Simulation summary

We ran r2SCAN+rVV10 on a loss peak (mostly the O-H stretch of hydrogen-bonded OH bonded to Si; the 2nd highest in wavenumber of 3 such) in the infrared difference spectrum (after less before, reacting groups only, field normal to the surface, 20 cm-1 line width) of the step Si-O-H* + HfCl4 → Si-O-HfCl3* + HCl (earlier: SiCl4 binds at O-H and loses Cl as HCl, then H2O replaces the grafted group's Cl with OH, releasing HCl (three times)) on (101) surface of α-cristobalite SiO₂ with 4.9 Q³ silanols/nm² (1.6 nm² cell) (remark: such values missed their lab check in r2SCAN+rVV10; the product may have lower forms) and found that its harmonic frequency is 3493 cm^-1.